First-principles data

Al4C5Zr2 (space group R-3m, #166), N_C center (next to 5 Al), substitution level 1/15 / r2SCAN+D3(BJ)-ATM / electronic density of states near the Fermi level (within about 0.4 eV) 0.090 states/eV per atom
Al2C2V3W (space group P3m1, #156), Mn_V center (site 3 of 3), substitution level 1/12 / r²SCAN / electronic density of states near the Fermi level (within about 0.4 eV) 0.532 states/eV per atom / spin polarization near the Fermi level -1.95 % / maximum local spin moment 2.757 μB
Ga4IrLa2Pt3 (space group C222, #21), Pb_Ga center (site 2 of 3), substitution level 1/12 / rev-vdW-DF2 / electronic density of states near the Fermi level (within about 0.4 eV) 0.541 states/eV per atom
D022 Pt3V / BEEF-vdW / electronic density of states near the Fermi level (within about 0.4 eV) 0.953 states/eV per atom / spin polarization near the Fermi level 24.03 % / maximum local spin moment 0.669 μB; vs experiment: Pt3V (phase not stated): ordered moment 1 μB (for V, 1.7 K, atomically ordered)
In3Ni2 (space group P-3m1, #164) / r2SCAN+SOC / electronic density of states near the Fermi level (within about 0.4 eV) 0.333 states/eV per atom
ordered Ta0.75Nb0.25P (space group Pmm2, #25), v_P^× center (site 1 of 4), 32 atoms/cell / HSE06 / electronic density of states near the Fermi level (within about 0.4 eV) 0.220 states/eV per atom
AlMoN2Ta2 (space group P4/nmm, #129) / MS1 / electronic density of states near the Fermi level (within about 0.4 eV) 0.298 states/eV per atom
hexagonal zirconium monoxide, Zn_Zr center (6-fold site), substitution level 1/18 / HSE06 / electronic density of states near the Fermi level (within about 0.4 eV) 0.197 states/eV per atom
Mg5Zn2In (space group Fmmm), neutral Mg vacancy (4-fold site), 32-atom cell / vdW-DF / electronic density of states near the Fermi level (within about 0.4 eV) 0.373 states/eV per atom
AgGaLa4 (space group P4/mcc, #124), Ga_La^× center, 24 atoms/cell / PBEsol / electronic density of states near the Fermi level (within about 0.4 eV) 1.194 states/eV per atom
AgInSe2 (silver indium selenide) (space group R-3m, #166), Bi_Se center, x_Bi = 3.85% / optB88-vdW / electronic density of states near the Fermi level (within about 0.4 eV) 0.320 states/eV per atom
HfMgSc14 (space group P4/mmm, #123), Sc_i^× center, 32 atoms/cell / HSE06 / electronic density of states near the Fermi level (within about 0.4 eV) 1.012 states/eV per atom